[vdW-DF-cx] rock-salt LuSe: DOS near EF (about ±0.4 eV) = 0.428 states/eV per atom